gaseous GeH3(NHtBu), name: (tert-butylamino)germane by binary-encounter-Bethe (BEB) theory on Hartree-Fock orbitals with an ωB97M-V threshold (remark: this method missed its lab check) => peak total electron-impact ionisation cross-section 17.2 Å²
gaseous Sc(OH)(OiPr)2, name: hydroxodiisopropoxoscandium by binary-encounter-Bethe (BEB) theory on Hartree-Fock orbitals with an ωB97M-V threshold (remark: not checked against measurements) => peak total electron-impact ionisation cross-section 23.8 Å², incident electron energy at maximum ionization cross section 82 eV
gaseous SnF3I, name: trifluoroiodotin by binary-encounter-Bethe (BEB) theory on Hartree-Fock orbitals with an ωB97M-V threshold (remark: this method missed its lab check) => peak total electron-impact ionisation cross-section 9.74 Å²
gaseous SnI4, name: tin tetraiodide by binary-encounter-Bethe (BEB) theory on Hartree-Fock orbitals with an ωB97M-V threshold (remark: this method missed its lab check) => peak total electron-impact ionisation cross-section 24.1 Å²
gaseous AsO2, name: arsenic dioxide by binary-encounter-Bethe (BEB) theory on Hartree-Fock orbitals with an ωB97M-V threshold (remark: this method missed its lab check; its ionization threshold is unsure) => peak total electron-impact ionisation cross-section 5.44 Å²
gaseous SbS, name: antimony monosulfide by binary-encounter-Bethe (BEB) theory on G0W0 levels//ωB97X-D3(BJ) (remark: this method missed its lab check) => peak total electron-impact ionisation cross-section 9.49 Å²
gaseous HfMeCl, name: chloro(methyl)hafnium by binary-encounter-Bethe (BEB) theory on G0W0 levels//ωB97X-D3(BJ) (remark: not checked against measurements) => peak total electron-impact ionisation cross-section 12.7 Å², incident electron energy at maximum ionization cross section 61 eV
gaseous Ga(MeCp)Me, name: methyl(methylcyclopentadienyl)gallium by binary-encounter-Bethe (BEB) theory on G0W0 levels//ωB97X-D3(BJ) (remark: this method missed its lab check) => peak total electron-impact ionisation cross-section 22.2 Å²
gaseous GaCl2(OtBu), name: (tert-butoxo)dichlorogallium by binary-encounter-Bethe (BEB) theory on G0W0 levels//ωB97X-D3(BJ) (remark: this method missed its lab check) => peak total electron-impact ionisation cross-section 22.0 Å²
gaseous ZrClBr, name: bromochlorozirconium by binary-encounter-Bethe (BEB) theory on G0W0 levels//ωB97X-D3(BJ) (remark: not checked against measurements) => peak total electron-impact ionisation cross-section 13.4 Å², incident electron energy at maximum ionization cross section 60 eV
gaseous NiCl2(OH2), name: aquadichloronickel by binary-encounter-Bethe (BEB) theory on G0W0 levels//ωB97X-D3(BJ) (remark: not checked against measurements) => peak total electron-impact ionisation cross-section 12.3 Å², incident electron energy at maximum ionization cross section 84 eV
gaseous ScEtCl2, name: dichloro(ethyl)scandium by binary-encounter-Bethe (BEB) theory on G0W0 levels//ωB97X-D3(BJ) (remark: not checked against measurements) => peak total electron-impact ionisation cross-section 16.7 Å², incident electron energy at maximum ionization cross section 70 eV
gaseous Sb(SH)3, name: tris(sulfanyl)antimony by binary-encounter-Bethe (BEB) theory on G0W0 levels//ωB97X-D3(BJ) (remark: this method missed its lab check) => peak total electron-impact ionisation cross-section 17.9 Å²
gaseous InH3(CO), name: carbonyltrihydridoindium by binary-encounter-Bethe (BEB) theory on G0W0 levels//ωB97X-D3(BJ) (remark: this method missed its lab check) => peak total electron-impact ionisation cross-section 8.48 Å²
gaseous CoCp(PMe3), name: (cyclopentadienyl)(trimethylphosphine)cobalt by binary-encounter-Bethe (BEB) theory on Hartree-Fock orbitals with an ωB97M-V threshold (remark: not checked against measurements) => peak total electron-impact ionisation cross-section 26.3 Å², incident electron energy at maximum ionization cross section 78 eV
gaseous GeH2(OH)2, name: dihydroxygermane by binary-encounter-Bethe (BEB) theory on Hartree-Fock orbitals with an ωB97M-V threshold (remark: this method missed its lab check) => peak total electron-impact ionisation cross-section 7.09 Å²